Computed values

Compound & Symmetry & Case & Method & Remark & Result \\
\hline
Re$_2$SSe$_3$ & P3m1, #156 & - & PBE+D3(BJ) & - & cell volume per atom 18.4 A^3/atom \\
cobalt(II) selenide & P6$_3$/mmc, #194 & -3.6% uniaxial deformation along [0001], cell otherwise fixed & DFT-r2SCAN & without LO-TO splitting & highest optical phonon frequency at Γ 270 cm⁻¹ \\
Na4CrNi3O8 & R-3m & - & PBE+U & - & formation enthalpy -1.56 eV/atom \\
lithium zinc fluoride (LiZnF$_3$) & Pnma, #62 & - & DFT-PBE & - & CBM effective mass 0.54 mₑ \\
gallium aluminum arsenide (Ga$_2$AlAs$_3$) & I-4m2, #119 & - & PBE+D3(BJ) & - & cell volume per atom 23.0 A^3/atom \\
niobium zirconium nitride (NbZrN$_2$) & P4/mmm, #123 & in the HfZrN$_2$ lattice & rev-vdW-DF2 & - & computed E$_{gap}$ 0.00 eV \\
PbGe$_5$C$_2$ & P3m1, #156 & - & DFT (LDA) & - & DOS within ~0.4 eV of E$_F$ 0.196 states/eV per atom \\
Sn$_5$GeSi$_4$ & R3m, #160 & biaxially strained by +1% in the (11-20) plane & PET-MAD-S 1.6 (machine-learned potential) & - & cell volume per atom 27.8 A^3/atom \\